First-principles data

compound	space group	system	experiment	functional	remark	result
ordered Ge₀.₅Si₂.₅N₄	#82	-	-	DFT-PBE	-	calculated width of the largest electronic gap close to EF 3.679 eV; calculated highest occupied to lowest unoccupied eigenvalue gap 3.679 eV
Au₃CuSn₄	#12	(100)-oriented surface, 10.8 Å thick	-	DFT-r2SCAN	-	work function Φ 4.58 eV
MgYTl	#189	(101̄0)-oriented surface, 19.6 Å thick	-	DFT (LDA)	-	mean density of states in a window of roughly ±0.2 eV centred on EF 0.498 states/eV per atom
alpha-cristobalite-like CO2	P41212	(001) surface, 7.1 Å film	-	DFT-HSE06	-	calculated minimum vertical band gap 7.683 eV
ilmenite-type LN	-	(0001)-oriented surface, 9.5 Å thick	-	r²SCAN+rVV10	-	ionization potential 7.03 eV
TaW	#65	(010)-oriented surface, 18.5 Å thick	-	PET-OMAD-S (machine-learned potential)	-	surface energy per unit area 2.97 J m⁻²
rock-salt tin(II) selenide	#225	(001)-oriented surface, 12.1 Å thick	-	DFT-PBEsol	doubtful: it includes the strain energy of another functional's geometry	surface energy per unit area 0.23 J m⁻²
hexagonal zinc(II) selenide	-	(101̄0)-oriented surface, 13.8 Å thick	ZnSe (F-43m): ionisation energy = 6.7 eV (sum of band gap and electron affinity)	HSE06@PBE	-	ionization potential 6.31 eV
Cd₃ZnS₂Se₂	#6	substitutional In impurity at the Cd site (site 3 of 3), +1.2% biaxial strain in the (001) plane (indexed on the ordered cell), 16.7% In doping	-	DFT-PBEsol	-	unit-cell edge length a 7.176 angstrom; unit-cell edge length b 4.178 angstrom; unit-cell parameter c 7.241 angstrom; average bond length at the dopant site (4 nearest neighbors) 2.634 angstrom; ΔV/V (per-atom volumes) 0.820 %
CsCl-type TiFe	-	substitutional Pt impurity at the Fe site, sublattice concentration 1/16	-	DFT-r2SCAN	doubtful: it includes the strain energy of another functional's geometry	substitutional energy -0.95 eV
MgPb₂S₂Se	#12	-	-	DFT-PBE	-	unit-cell edge length a 7.152 angstrom; unit-cell edge length b 12.52 angstrom; unit-cell parameter c 4.069 angstrom
ordered Ge₁.₅Si₁.₅N₄	#174	substitutional O impurity at the N site (next to 3 Si), sublattice concentration 1/16	-	DFT-PBE	doubtful	total magnetization of the cell 0.496 μB; maximum site-projected spin moment 0.017 μB
gamma-trisilicon tetranitride	-	-	band gap = 4.8 eV (c (cubic))	HSE06@PBE	-	calculated band gap 4.66 eV
SnGe₄C	#156	-	-	DFT (LDA)	-	mean density of states in a window of roughly ±0.4 eV centred on EF 0.153 states/eV per atom
gamma-cuprous bromide	-	-	band gap = 2.94 eV (298 K)	vdW-DF-cx	-	calculated band gap 0.90 eV
NiCuAl₂	#123	(110)-oriented surface, 8.3 Å thick	-	DFT-PBE	-	average distance from each atom to its closest neighbor 2.493 angstrom; extent of the slab's atomic coordinates along the surface normal 6.392 angstrom; shortest interatomic distance d_min 2.411 angstrom
elemental silicon (Si)	-	(001)-oriented surface, 12.2 Å film with H-terminated surfaces	-	DFT-r2SCAN	-	electron affinity χ 3.82 eV
ordered PdSi₀.₅Ge₀.₅	#26	(010)-oriented surface, 18.5 Å thick	-	DFT-PBE	-	mean density of states in a window of roughly ±0.2 eV centred on EF 0.387 states/eV per atom
TiNiSi₂	#59	(100)-oriented surface, 3.8 Å thick	-	DFT (LDA)	-	work function Φ 4.88 eV
β-disodium disulfide	-	-	-	HSE06@PBE	-	calculated minimum vertical band gap 2.263 eV
TaNbP4	Cm	(010) surface, 9.9 Å film	-	DFT-PBEsol	-	work function Φ 4.59 eV
RuCo2Ni2	R-3m	-	-	DFT-r2SCAN	-	mean density of states in a window of roughly ±0.4 eV centred on EF 1.125 states/eV per atom; spin polarization near EF -41.84 %; maximum site-projected spin moment 1.994 μB
InGa₂PAs₂	#44	(100)-oriented surface, 4.1 Å thick	-	DFT-r2SCAN	-	surface energy per unit area 0.56 J m⁻²
La₅YO₉	#8	neutral Li interstitial defect, 30-atom simulation cell	-	DFT-PBEsol	-	total magnetization of the cell 1 μB; maximum site-projected spin moment 0.035 μB